First-principles data

Task: estimate the r2SCAN+rVV10 result for C17H12F12N12 (I-4).
Answer: hole eff. mass (ab plane) 31 mₑ and hole effective mass along the c axis 34 mₑ